First-principles data

Crystal, Symmetry, Method, E_form [eV/atom]
Hg₃STe₂, "Cmc2₁, No. 36", DFT-PBEsol, -0.15